First-principles data

CsNb₃SnSb₂ (cesium niobium tin antimonide) (#12) by r2SCAN+rVV10 => cell volume per atom 26.9 Å³ per atom
Ca2AlNbO6 (P21/c) by HSE06 => cell volume per atom 11.0 Å³ per atom